Computed values

## RuAg₂ intermetallic (Fm3̄m), using the RuCu₂ cell parameters
DFT-PBE results
magnetization M: 0.59 Bohr magnetons per atom